DFT results

PBE0-D3(BJ)//ωB97X-D3(BJ) gives an intermediate of the gas-phase oxygen transfer WO3 + CO → WO2 + CO2 (singlet, with both the old and the new bonds) (remark: not checked against measurements) a H − H(separated reactants) at 298 K of -112.7 kJ/mol.
PBE0-D3(BJ)//ωB97X-D3(BJ) gives the product-complex minimum on the gas-phase potential energy surface for MoOF4 + Si(CH3)(OSiH3)3 → MoO(CH3)F3 + SiF(OSiH3)3 (singlet; second reactant: a molecular model of a methyl; surface modeled: a low-k organosilicate) (remark: not checked against measurements) a H − H(separated reactants) at 298 K of -54.6 kJ/mol.
PW6B95-D3(BJ)//ωB97X-D3(BJ) predicts that an intermediate of the gas-phase reaction Hf(CH3O)3Cp + HOSiH2OSiH2OH → Hf(OSiH2OSiH2OH)(CH3O)3 + CpH (singlet, whose only reacting bonds are the old H-O and the new Hf-O and the new H-C; path: direct proton transfer from the second OH; second reactant: a molecular model of a pair of neighbouring silanols; surface modeled: silica) (remark: not checked against measurements) has a H − H(separated reactants) at 298 K of -67.1 kJ/mol.
ωB97M-V//ωB97X-D3(BJ) predicts that the product complex of the gas-phase ligand exchange MoO2Cl2 + AlH3 → MoH(O)2Cl + AlH2Cl (singlet) (remark: not checked against measurements) has a H − H(separated reactants) at 298 K of -149.0 kJ/mol.